DFT results

MACE-MPA-0 (machine-learned potential) gives tetragonal PbFe<sub>2</sub>Si [P4/mmm] a lowest zone-centre optic mode frequency (negative when imaginary) of 42.60 cm⁻¹.
SevenNet-l3i5 (machine-learned potential) predicts that Y3Co2In3 [P-62m] has a lowest zone-centre optic mode frequency (negative when imaginary) of 74.91 cm⁻¹.
DFT-HSE06 predicts that hexagonal TaGeSe<sub>2</sub> [P6<sub>3</sub>/mmc] has a lowest zone-centre optic mode frequency (negative when imaginary) of 17.60 cm⁻¹.
PET-OMat-S (machine-learned potential) gives orthorhombic Ti<sub>5</sub>Co<sub>6</sub>Mo [Cmmm] a lowest zone-centre optic mode frequency (negative when imaginary) of 111.6 cm⁻¹.
PET-MAD-S 1.6 (machine-learned potential) predicts that tetragonal MoHf<sub>4</sub>Ge<sub>3</sub> [I4/mcm] has a lowest zone-centre optic mode frequency (negative when imaginary) of 66.12 cm⁻¹.
DFT-PBEsol gives MgIrLi2 [F-43m] a lowest zone-centre optic mode frequency (negative when imaginary) of 201.0 cm⁻¹.
DFT-r2SCAN predicts that monoclinic IrNa<sub>4</sub>S<sub>4</sub> [C2/m] (remark: not the ground state) has a lowest zone-centre optic mode frequency (negative when imaginary) of 71.64 cm⁻¹.
EAM (force field) predicts that tetragonal Pd<sub>4</sub>CoFe<sub>3</sub> [P4/mmm] has a lowest zone-centre optic mode frequency (negative when imaginary) of 63.15 cm⁻¹.
DFT-PBEsol gives Mg2LaTaO6 [R3] a lowest zone-centre optic mode frequency (negative when imaginary) of 112.9 cm⁻¹, an ε<sub>∞</sub> (isotropic average) of 4.351, a n<sub>avg</sub> (long-wavelength limit, mean over directions) of 2.086 and a linear birefringence (e-ray index minus o-ray index) of -0.071.
DFT-PBEsol gives cubic GaAu<sub>2</sub>Fe [Fm-3m] (remark: not the ground state) a lowest zone-centre optic mode frequency (negative when imaginary) of 92.46 cm⁻¹.
PET-OMat-S (machine-learned potential) gives tetragonal Ni<sub>4</sub>CoY<sub>2</sub>Ge<sub>3</sub> [P-4m2] a lowest zone-centre optic mode frequency (negative when imaginary) of 79.37 cm⁻¹.
DFT-PBEsol gives orthorhombic Nb<sub>6</sub>BaO<sub>16</sub> [Amm2] a lowest zone-centre optic mode frequency (negative when imaginary) of -204.7 cm⁻¹, an ε<sub>∞</sub> (isotropic average) of 6.534 and a n<sub>avg</sub> (long-wavelength limit, mean over directions) of 2.556.
PET-OMat-S (machine-learned potential) predicts that tetragonal Al<sub>8</sub>Ga<sub>4</sub>AuPtLa<sub>2</sub> [I4/mmm] has a lowest zone-centre optic mode frequency (negative when imaginary) of 46.68 cm⁻¹.
PET-OMAD-S (machine-learned potential) predicts that rhombohedral V<sub>2</sub>NbC<sub>2</sub> [R-3m] has a lowest zone-centre optic mode frequency (negative when imaginary) of 150.4 cm⁻¹.
DFT-HSE06 predicts that Ca6Sc2O [Fm-3m] has a lowest zone-centre optic mode frequency (negative when imaginary) of 82.52 cm⁻¹.
PBEsol+D3(BJ) predicts that inverse perovskite BaLiH<sub>3</sub> has a lowest zone-centre optic mode frequency (negative when imaginary) of 314.7 cm⁻¹, an ε<sub>∞</sub> (isotropic average) of 5.422, a n<sub>avg</sub> (long-wavelength limit, mean over directions) of 2.329 and a linear birefringence (e-ray index minus o-ray index) of 0.000.
MACE-MPA-0 (machine-learned potential) predicts that rhombohedral Al<sub>7</sub>P<sub>2</sub>As<sub>2</sub>Sb<sub>3</sub> [R3m] has a lowest zone-centre optic mode frequency (negative when imaginary) of 33.28 cm⁻¹.
MACE-MPA-0 (machine-learned potential) predicts that rhombohedral Mn<sub>3</sub>CrS<sub>6</sub> [R-3] has a lowest zone-centre optic mode frequency (negative when imaginary) of 126.3 cm⁻¹.
PET-MAD-S 1.6 (machine-learned potential) gives Si5Ge2Sn3 [Imm2] a lowest zone-centre optic mode frequency (negative when imaginary) of 51.55 cm⁻¹.
DFT-PBEsol gives tetragonal Zn<sub>2</sub>CdMgSe<sub>4</sub> [I-42m] a lowest zone-centre optic mode frequency (negative when imaginary) of 54.96 cm⁻¹.
PET-OMAD-S+D3(BJ) (machine-learned potential) predicts that C2H7N3O2 [P-1] (at 1 GPa) has a lowest zone-centre optic mode frequency (negative when imaginary) of 72.78 cm⁻¹.
DFT-r2SCAN gives orthorhombic Ni<sub>3</sub>RuLa<sub>4</sub> [Pmm2] (remark: doubtful: it relaxed to a cell whose proportions differ from the given one's by over 8%) a lowest zone-centre optic mode frequency (negative when imaginary) of 30.81 cm⁻¹.
HISS gives ScCuTe2 [R-3m] a lowest zone-centre optic mode frequency (negative when imaginary) of -32.30 cm⁻¹.
PET-OMat-S (machine-learned potential) gives tetragonal Au<sub>2</sub>Ag<sub>7</sub> [I4/mmm] a lowest zone-centre optic mode frequency (negative when imaginary) of 27.89 cm⁻¹.